{"formula": "N on O's site with added H near the interface of amorphous HfO2 on amorphous InGaZn4O7", "case": "6.7 Å into the amorphous InGaZn4O7 from interface 1", "xc": "r²SCAN", "remark": "one site in one model; includes a wider rearrangement of the stack; the passivant doesn't stay bonded at the defect; its depth differs with its charge; not checked against measurements", "H binding energy relative to interstitial H 5.8 Å into a-InGaZn4O7, positive if bound, EF at the VBM of a-InGaZn4O7 [eV]": 0.47}